Computed values

slab model of the orthorhombic Pca21 Hf₀.₅Zr₀.₅O₂ (101) surface (free-standing, 8 cation layers), c-axis polarization, alternating hafnium and zirconium planes, HF uptake of 1 per 37 Å² per side by r2SCAN+rVV10 (remark: not checked against measurements; it may have no barrier to the lower form; only metastable) -> average bond length d_avg in cation layer 7 counted from the face on the positive side of the polarization 2.112 Å, average bond length d_avg in cation layer 8 counted from the face on the positive side of the polarization 2.073 Å